Calculated properties

Within harmonic transition-state theory on r2SCAN+rVV10//rev-vdW-DF2, (CH₃)₂NNH₂* → CH₃N(CH₂)NH₂* + H* on Ru(0001) precovered with 1.3 cod nm⁻² (1.59 nm² cell, cod: 1,5-cyclooctadiene) (remark: the same calculation in rev-vdW-DF2 missed its lab check on clean surfaces' barriers; may be too fast, as any rise to the separated fragments isn't counted) is found to have a log10(kf/s⁻¹) at 200 °C of 7.4, a log10(kf/s⁻¹) at 300 °C of 8.3 and a log10(kf/s⁻¹) at 400 °C of 9.0.
Within harmonic transition-state theory on optB88-vdW//rev-vdW-DF2, the reaction cyclo[CCCH2CH2CCHCH2CH]* → cyclo[CCCH2CH2CCCH2CH]* + H* on Ir(100) (remark: the same calculation in rev-vdW-DF2 missed its lab check on barriers) is found to have a log10(kf/s⁻¹) at 200 °C of 11.3, a log10(kf/s⁻¹) at 300 °C of 11.6, a log10(kf/s⁻¹) at 400 °C of 11.9 and a log10 of the backward rate constant in site⁻¹ s⁻¹ at 300 °C and unit coverages of 6.3.
the reaction Si2H6* → 2 SiH3* on Rh(211) precovered with 1.7 hfac per nm² (1.78 nm² cell, hfac: hexafluoroacetylacetonate) was studied in harmonic transition-state theory on rev-vdW-DF2 (remark: this method missed its lab check on clean surfaces' barriers; an adsorbed state may be short-lived; only a state on top of the layer, and a chemisorbed one may have been missed; it may split as it lands; the layer has a lower arrangement that the search missed; the layer rearranges into a higher form than its reference, and a lower one may exist; the search may have missed a lower arrangement of the layer; the path may rise further; only an estimate, as no saddle converged), where its log10(kf/s⁻¹) at 200 °C equals 9.2, its log10(kf/s⁻¹) at 300 °C equals 9.7 and its log10(kf/s⁻¹) at 400 °C equals 10.0.